First-principles data

zinc-blende BP (F-43m), (110) surface, 4.8 Å film by HSE (remark: doubtful: the step to a band edge, which was taken from another method's bands, may not hold here) -> conduction band minimum below the vacuum level 5.99 eV
Hf3TiS8 (P2/m), neutral Ti self-interstitial, 24-atom simulation cell, with respect to the elemental phases by r2SCAN+D3(BJ) (remark: doubtful) -> defect formation enthalpy ΔH_f -2.10 eV